- gaseous Ga(CF3)3, name: tris(trifluoromethyl)gallium: binary-encounter-Bethe (BEB) theory on G0W0 levels//ωB97X-D3(BJ) (remark: not checked against measurements) total electron-impact ionization cross section at 200 eV 16.2 Å², total electron-impact ionization cross section at 500 eV 11.0 Å², total electron-impact ionization cross section at 1000 eV 7.12 Å²
- gaseous COF2, name: carbonyl fluoride: binary-encounter-Bethe (BEB) theory on G0W0 levels//ωB97X-D3(BJ) (remark: not checked against measurements) total electron-impact ionization cross section at 200 eV 4.69 Å², total electron-impact ionization cross section at 500 eV 3.12 Å², total electron-impact ionization cross section at 1000 eV 1.99 Å²